With N12, we obtain for orthorhombic ZnHf2O (Cmcm) a density of electronic states g(E) within roughly 0.2 eV on either side of the Fermi level of 0.492 states/eV per atom. With rVV10, we obtain for tetragonal Sn3CdO4 (I4mm) (remark: without LO-TO splitting) a maximum zone-center phonon frequency (no LO-TO splitting) of 510 1/cm. Calculations on GaAlAs2 (P3m1) (on the lattice of InAlAs2) with rSCAN yield a theoretical direct band gap of 0.570 eV. Calculations on HfCrRuAl (F-43m) (+0.8% biaxial strain in the (111) plane) with GGA-PBEsol yield a largest on-site spin moment of 2.769 Bohr magnetons, an E_strained − E_unstrained of 2.116 meV/atom and a direction-averaged in-plane stress σip (positive for tension) of 2.889 GPa. Calculations on tetragonal ZnRu2CrN (P4/mmm) with GAM yield a density of electronic states g(E) within roughly 0.2 eV on either side of the Fermi level of 0.521 states/eV per atom, a spin polarisation near the Fermi level of 40.79 %, a G_Hill of 116.2 GPa, an isotropic Young's modulus in the Voigt–Reuss–Hill (VRH) scheme of 285.8 GPa, a c11 of 362.5 GPa and a c12 of 107.5 GPa. Calculations on tetragonal LaKCl4 (P4/mmm) with PET-MAD-S 1.6 (machine-learned potential) yield a c44 of 8.61 GPa, a Poisson's ratio νH in the Hill approximation of 0.294, a longitudinal wave velocity of the polycrystalline aggregate of 4.002 km/s, a transverse acoustic velocity vT in polycrystalline form of 2.161 km/s and a θD^el of 233.2 K. With MACE-MPA-0 (machine-learned potential), we obtain for Co4PdPt3 (P-6m2) a V/N of 13.6 Å^3/atom. Calculations on hexagonal SnCoTi (P-62m) with r²SCAN yield a density of electronic states g(E) within roughly 0.2 eV on either side of the Fermi level of 0.429 states/eV per atom, a spin polarisation near the Fermi level of 65.90 % and a largest on-site spin moment of 1.092 Bohr magnetons.